When a Zn atom (neighbours O at 1.91, 1.97, 2.02 and 2.15 Å; nearest metal Ga at 2.80 Å; 4.22 Å from the defect) at an O vacancy holding one H (charge 0; as H on metal; the missing O was bonded to 2 Ga and 1 Zn; nearest metals Ga at 1.9 Å, Zn at 2.5 Å, Ga at 2.9 Å, Ga at 3.0 Å and In at 3.6 Å) in amorphous InGaZnO4 is calculated with LAK on r2SCAN geometries (remark: a learned potential made the glass; this form is never the stable one in HSE06), the net s spin on the atom (in its PAW sphere) is 0.003 electrons, the net p spin on the atom (in its PAW sphere) is 0.014 electrons and the net d spin on the atom (in its PAW sphere) is 0.023 electrons.